DFT results

With HSE06, we obtain for a V_O defect in the vicinity of the polar-face 4H-SiC/nitrided SiO2 interface (5.4 Å into the amorphous SiO2 from interface 2, the C face, (000-1), of 4H-SiC against nitrided SiO2, at a site bonded to 2 Si) (remark: one site in one model; shallow levels aren't counted; a lower state of another sort isn't counted) a stable charge state at the VBM of 4H-SiC of 2 e and a thermodynamically stable charge state with the Fermi level at the 4H-SiC CBM of 0.00 e.
Calculations on an O vacancy close to the interface between Al2O3 and 4H-SiC(0001) (1.8 Å into the amorphous Al2O3 from interface 2, the C face, (000-1), of 4H-SiC against Al2O3, at a site bonded to 3 Al) with r²SCAN (remark: one site in one model; shallow levels aren't counted; includes a wider rearrangement of the stack; a lower structure may be missing) yield a stable charge state at the VBM of 4H-SiC of 2 e and a thermodynamically stable charge state with the Fermi level at the 4H-SiC CBM of -2 e.